Calculated properties

PET-MAD-S 1.6 (machine-learned potential) gives Cs2Li2HfS4 (C222) a G_VRH of 12.44 GPa, a polycrystalline Young's modulus (Hill) of 30.96 GPa, a Poisson's ratio (Voigt–Reuss–Hill average) of 0.244, an isotropic aggregate V_P of 3.120 km s⁻¹, a transverse elastic wave velocity in the polycrystal of 1.815 km s⁻¹ and an elastic Debye temperature θ_D of 195.9 K.

PET-MAD-S 1.6 (machine-learned potential) gives Zn2In2GaGe (P1) (remark: doubtful) a G_VRH of 14.15 GPa, a polycrystalline Young's modulus (Hill) of 38.62 GPa, a Poisson's ratio (Voigt–Reuss–Hill average) of 0.365, an isotropic aggregate V_P of 3.097 km s⁻¹, a transverse elastic wave velocity in the polycrystal of 1.429 km s⁻¹ and an elastic Debye temperature θ_D of 176.3 K.

PET-OMat-S (machine-learned potential) predicts that Mg4BC (P-3m1) (P-3m1 order with 100% unlike pairs) has a G_VRH of 40.80 GPa, a polycrystalline Young's modulus (Hill) of 102.4 GPa, a maximum phonon frequency at Γ (simulation cell) of 839.0 cm-1, a total-energy difference E − E(ordered P3m1) of 0.065 meV per atom, a Poisson's ratio (Voigt–Reuss–Hill average) of 0.255 and an isotropic aggregate V_P of 7.454 km s⁻¹.

EAM (force field) predicts that Co4Ag3 (I4/mmm) has a G_VRH of 47.80 GPa, a polycrystalline Young's modulus (Hill) of 129.0 GPa, a second-order elastic constant C11 of 221.7 GPa, a second-order elastic constant C12 of 86.91 GPa, a second-order elastic constant C13 of 128.1 GPa and a second-order elastic constant C33 of 158.1 GPa.

PET-OMAD-S (machine-learned potential) predicts that Sr2Pd2Ag (P4/mbm) has a G_VRH of 18.84 GPa, a polycrystalline Young's modulus (Hill) of 50.66 GPa, a ΔE relative to Immm of 84.71 meV per atom, a Poisson's ratio (Voigt–Reuss–Hill average) of 0.344, an isotropic aggregate V_P of 3.373 km s⁻¹ and a transverse elastic wave velocity in the polycrystal of 1.644 km s⁻¹.

PET-OMat-S (machine-learned potential) gives Mg3Cu4Ga (I4/mmm) a G_VRH of 35.16 GPa, a polycrystalline Young's modulus (Hill) of 91.70 GPa, a second-order elastic constant C11 of 146.9 GPa, a second-order elastic constant C12 of 20.61 GPa, a second-order elastic constant C13 of 68.49 GPa and a second-order elastic constant C33 of 93.27 GPa.

SevenNet-0 (machine-learned potential) gives MgTiAu4 (Cmmm) a G_VRH of 16.42 GPa, a polycrystalline Young's modulus (Hill) of 47.10 GPa, a Poisson's ratio (Voigt–Reuss–Hill average) of 0.434, an isotropic aggregate V_P of 3.238 km s⁻¹, a transverse elastic wave velocity in the polycrystal of 1.105 km s⁻¹ and an elastic Debye temperature θ_D of 143.6 K.

DFT-PBEsol predicts that BaSiV2O8 (P-3m1) has a G_VRH of 45.13 GPa, a polycrystalline Young's modulus (Hill) of 115.5 GPa, a second-order elastic constant C11 of 189.9 GPa, a second-order elastic constant C12 of 93.73 GPa and a second-order elastic constant C13 of 42.04 GPa.

PET-MAD-S 1.6 (machine-learned potential) predicts that LiAgScAlSe4 (Aem2) has a G_VRH of 9.98 GPa, a polycrystalline Young's modulus (Hill) of 27.62 GPa, a maximum phonon frequency at Γ (simulation cell) of 391.6 cm-1, a total-energy difference E − E(ordered I-4) of 55.26 meV per atom, a Poisson's ratio (Voigt–Reuss–Hill average) of 0.384 and an isotropic aggregate V_P of 3.603 km s⁻¹.

DFT-PBEsol gives Cs2NiF5 (P4/mmm) a G_VRH of 14.49 GPa, a polycrystalline Young's modulus (Hill) of 36.54 GPa, a maximum phonon frequency at Γ (simulation cell) of 573.0 cm-1, a maximum site-projected spin moment of 0.586 μ_B, a Poisson's ratio (Voigt–Reuss–Hill average) of 0.261 and an isotropic aggregate V_P of 3.239 km s⁻¹.

PET-OMat-S (machine-learned potential) gives AgCrRh2 (P4/mmm) (on the lattice of MgCrRh2) a G_VRH of 40.87 GPa, a polycrystalline Young's modulus (Hill) of 114.4 GPa, a second-order elastic constant C11 of 205.9 GPa, a second-order elastic constant C12 of 199.6 GPa, a second-order elastic constant C13 of 175.8 GPa and a second-order elastic constant C33 of 202.2 GPa.

r2SCAN+D3(BJ) predicts that C4Cl3CoO4Si (R3) has a G_VRH of 3.68 GPa, a polycrystalline Young's modulus (Hill) of 9.69 GPa, a second-order elastic constant C11 of 15.14 GPa, a second-order elastic constant C12 of 8.66 GPa and a second-order elastic constant C13 of 1.96 GPa.

DFT (LDA) predicts that TaP (I4_1md) has a G_VRH of 125.7 GPa, a polycrystalline Young's modulus (Hill) of 318.5 GPa, a second-order elastic constant C11 of 383.6 GPa, a second-order elastic constant C12 of 191.3 GPa, a second-order elastic constant C13 of 152.9 GPa and a second-order elastic constant C33 of 312.1 GPa.

SevenNet-0 (machine-learned potential) predicts that Pb2MgSi2O7 (P-42_1m) (on the lattice of Ca2MgSi2O7) has a G_VRH of 37.16 GPa, a polycrystalline Young's modulus (Hill) of 99.22 GPa, a second-order elastic constant C11 of 146.6 GPa, a second-order elastic constant C12 of 75.36 GPa, a second-order elastic constant C13 of 75.67 GPa and a second-order elastic constant C33 of 155.4 GPa.

MACE-MPA-0 (machine-learned potential) predicts that W2B3 (Cmcm) has a G_VRH of 170.1 GPa, a polycrystalline Young's modulus (Hill) of 439.3 GPa, a Poisson's ratio (Voigt–Reuss–Hill average) of 0.291, an isotropic aggregate V_P of 6.385 km s⁻¹, a transverse elastic wave velocity in the polycrystal of 3.467 km s⁻¹ and an elastic Debye temperature θ_D of 545.9 K.

DFT (r2SCAN) gives VCoSi (R-3m) a G_VRH of 93.53 GPa, a polycrystalline Young's modulus (Hill) of 241.7 GPa, a second-order elastic constant C11 of 304.3 GPa, a second-order elastic constant C12 of 142.3 GPa and a second-order elastic constant C13 of 134.9 GPa.

PBEsol+D3(BJ) predicts that Ba2PbS3 (P-3m1) has a G_VRH of 28.97 GPa, a polycrystalline Young's modulus (Hill) of 74.56 GPa, a second-order elastic constant C11 of 94.67 GPa, a second-order elastic constant C12 of 31.34 GPa and a second-order elastic constant C13 of 47.88 GPa.

AM05 gives K2HfPoO6 (Fm-3m) a G_VRH of 97.45 GPa, a polycrystalline Young's modulus (Hill) of 228.9 GPa, a second-order elastic constant C11 of 307.1 GPa, a second-order elastic constant C12 of 22.09 GPa, a second-order elastic constant C44 of 75.24 GPa and a Poisson's ratio (Voigt–Reuss–Hill average) of 0.174.

MACE-MPA-0+D3(BJ) (machine-learned potential) predicts that P8Se11O (P1) has a G_VRH of 9.21 GPa, a polycrystalline Young's modulus (Hill) of 23.68 GPa and a Poisson's ratio (Voigt–Reuss–Hill average) of 0.285.

PET-MAD-S 1.6 (machine-learned potential) predicts that Nb2Ga3 (P-1) has a G_VRH of 75.13 GPa, a polycrystalline Young's modulus (Hill) of 188.6 GPa, a Poisson's ratio (Voigt–Reuss–Hill average) of 0.255, an isotropic aggregate V_P of 5.364 km s⁻¹, a transverse elastic wave velocity in the polycrystal of 3.077 km s⁻¹ and an elastic Debye temperature θ_D of 399.5 K.

MACE-MPA-0 (machine-learned potential) predicts that La2Pd2Tl (P4/mbm) has a G_VRH of 26.20 GPa, a polycrystalline Young's modulus (Hill) of 68.93 GPa, a second-order elastic constant C11 of 88.90 GPa, a second-order elastic constant C12 of 54.02 GPa, a second-order elastic constant C13 of 45.48 GPa and a second-order elastic constant C33 of 92.94 GPa.

PET-OMat-S (machine-learned potential) predicts that 4H-SiC (P6_3mc) has a G_VRH of 185.0 GPa, a polycrystalline Young's modulus (Hill) of 430.0 GPa, a second-order elastic constant C11 of 484.0 GPa, a second-order elastic constant C12 of 102.8 GPa, a second-order elastic constant C13 of 49.28 GPa and a second-order elastic constant C33 of 537.5 GPa. Experiment gives it a Young's modulus of 440 GPa (4-layer polytype, ceramic, mixed 4H/6H, powder with 0.22 wt% O, 3.19 g/cm3), a C11 of 502 GPa (hexagonal (4H, 6H), single crystal, one value given for both 4H and 6H), a C12 of 95 GPa (hexagonal (4H, 6H), single crystal, one value given for both 4H and 6H), a C13 of 52 GPa (4H, 300 K) and a C33 of 547 GPa (4H, 298 K, Brillouin scattering). Experiment gives SiC (6H, P63mc) a shear modulus of 194 GPa (ceramic, representative of fully dense polycrystal).

SevenNet-l3i5+D3(BJ) (machine-learned potential) predicts that Ca6SO2Br6 (P-31m) (on the lattice of Ca6SO2Cl6) has a G_VRH of 23.28 GPa, a polycrystalline Young's modulus (Hill) of 61.71 GPa, a second-order elastic constant C11 of 89.03 GPa, a second-order elastic constant C12 of 45.80 GPa, a second-order elastic constant C13 of 42.73 GPa and a second-order elastic constant C33 of 89.01 GPa.

MACE-MPA-0 (machine-learned potential) gives BeMnO2 (I-42d) (on the lattice of BeMgO2) a G_VRH of 32.44 GPa, a polycrystalline Young's modulus (Hill) of 91.59 GPa, a second-order elastic constant C11 of 233.3 GPa, a second-order elastic constant C12 of 191.1 GPa, a second-order elastic constant C13 of 162.0 GPa and a second-order elastic constant C33 of 161.1 GPa.